When the band of the twist of NH2 bonded to two Ru (one mode per cell) at the reacting site before the step NH2* → NH* + H* (earlier: NH2 is adsorbed alone) on bare Ru(0001) (1.0 nm² cell) is calculated with r2SCAN+rVV10 (remark: not checked against measurements), the integrated IR absorption intensity per cell, polarised along the surface normal is 0.0 km/mol. When TiBr₄ on the CH₃CH(CH₂)CH₃-modified Al₃Ti(110) slab (aluminum termination, initial CH₃CH(CH₂)CH₃ surface density 3.6 per nm²) (1.4 nm² cell) is calculated with r2SCAN+rVV10//rev-vdW-DF2 (remark: the same calculation in rev-vdW-DF2 missed its lab check on clean surfaces; the program warned about an electronic state; an adsorbed state may be short-lived; may include the slab's own magnetism; it binds differently on the clean surface), the E_ads − E_ads(clean surface), positive if weaker is 1.80 eV. When an H atom (neighbours Ga at 1.68 Å (which has 3 O), In at 1.92 Å (4 O); nearest O at 2.67 and 2.71 Å) at an O vacancy with one H 3.2 Å away (charge 0; as H on metal; the missing O was bonded to 3 In and 1 Ga; the metals nearest to the vacant site are In at 1.9 Å, Zn at 2.1 Å, In at 2.3 Å, Ga at 3.0 Å and Ga at 3.5 Å) in a-InGaZnO₄ (low density, 5.53 g/cc) is calculated with HSE06 on r2SCAN geometries (remark: a learned potential made the glass; this form is never the stable one in HSE06), the Ns↑ − Ns↓ in the atom's PAW sphere is 0.002 electrons. We ran a mean-field microkinetic model on optB88-vdW//rev-vdW-DF2 (worse than guessing on published processes) on Mo thermal ALD on Mo(321) (precursor: Mo(C6H5C2H5)2, reactant: NH₃) (doses: 10 Pa for 2 s then 100 Pa for 10 s, with 5 s purges, PhEt: ethylbenzene) (remark: this model missed its lab check; every site acts as a step edge in the model; the precursor already loosens a ligand as it lands; the model has no sink for the precursor's carbon, so any that stays limits growth; saturation is unsure, as dense layers rebuild the surface; no growth of Mo, with solid C favoured; that may be false, as this functional puts deposition too far uphill; the precursor alone deposits more if its residues can form a compound) and found that its net areal density of Mo atoms added per cycle at 400 °C is 0.00 atoms/nm². We ran DFT (r2SCAN) on one O atom captured by the C monovacancy in cubic titanium monocarbide (Fm3̄m) (O next to 6 Ti) and found that its minimum O-Ti distance is 2.21 Å and its d(O–V_C) with the vacancy at the nearest ideal C site is 0.00 Å. We ran hybrid DFT (HSE06) on Au on Hf's site in HfZrO4 (Pc) (polar orthorhombic phase, Hf and Zr in alternate (001) planes, charge 0, spin 1/2, about C1 symmetry, nucleus: Hf with 7 O at 2.05 to 2.25 Å, 4.56 Å from the atom with the most spin) (remark: hardly checked against measurements for such a metal; the isotropic part lacks core polarization) and found that its principal component of A(¹⁷⁷Hf) with the smallest absolute value is -1.35 MHz, its intermediate-magnitude principal value of the ¹⁷⁷Hf hyperfine tensor is -2.52 MHz and its largest-magnitude principal value of the ¹⁷⁷Hf hyperfine tensor is -2.59 MHz. We ran DFT (r2SCAN) on a Zn atom (bonded to 5 O; 3.49 Å from the defect) at an O vacancy (charge +2; the missing O was bonded to 2 In and 2 Zn; nearest metals In at 2.2 Å, Zn at 2.2 Å, In at 2.4 Å, Zn at 2.5 Å and Zn at 3.2 Å) in amorphous In-Zn mixed oxide with a molar In-to-Zn ratio of 1:5 (remark: not checked against measurements; a learned potential made the glass; the structure isn't a minimum in HSE06; without the cell's charged background, about 0.2 eV higher per unit of positive charge; with the core hole its sign may differ) and found that its Zn 1s binding energy shift in the initial-state approximation, relative to the Zn mean in the pristine film is -0.26 eV and its change in the atom's initial-state Zn 1s binding energy on introducing the defect is 0.28 eV. We ran DFT (r2SCAN) on a cobalt-for-gallium substitution in beta-gallia (on the Ga site with 6 O neighbours at a mean 2.00 Å, net spin 0 μB at charge 0 and 1 μB at charge -1, in a metastable form at charge -1) (remark: the spin is unsure; a lower electronic state was found; a real capture probably passes through an excited state; such barriers missed their lab check, and real ones can be far lower) and found that its Eb,n (classical, CC diagram, q = 0 before capture) is 0.23 eV.